crystal & symmetry & functional & remark & result \\
\hline
Ag₃₂O₁₅N₁₆TeS₈ & P1 & r2SCANh & - & computed band gap 1.60 eV \\
MoRb₃O₅ & I4/mcm & r2SCAN+U & the magnetic order is undecided & largest atom-resolved magnetic moment 0.93 μB; saturation magnetization 0.06 T \\